First-principles data

According to HSE06, a complex of a F-on-O substitution and a Si vacancy in low quartz (SiO2) (charge 0, spin 1/2, about C1 symmetry, nucleus: O with 1 O at 1.45 Å and 1 Si at 1.69 Å, 2.81 Å from the atom with the most spin) has an isotropic ¹⁷O hyperfine coupling a of -7.57 MHz, an axial ¹⁷O hyperfine coupling b (A∥ = a + 2b) of -2.21 MHz, a quadrupole coupling eQVzz/h of ¹⁷O of -19.5 MHz, a field-gradient asymmetry η of 0.35, a net spin on the atom (in its Voronoi cell) of 0.012 electrons and a net s spin on the atom (in its PAW sphere) of 0.001 electrons.

According to DD-PBE0 on HSE06 geometries, a Cr-on-Hf substitution in monoclinic HfO2 (P21/c) (charge -2, spin 2, about C1 symmetry, nucleus: O with 2 Hf at 1.99 to 2.07 Å and 1 Cr at 2.00 Å, 2.0 Å from the atom with the most spin) has an isotropic ¹⁷O hyperfine coupling a of 2.85 MHz, an axial ¹⁷O hyperfine coupling b (A∥ = a + 2b) of 0.29 MHz and a net spin on the atom (in its Voronoi cell) of 0.030 electrons.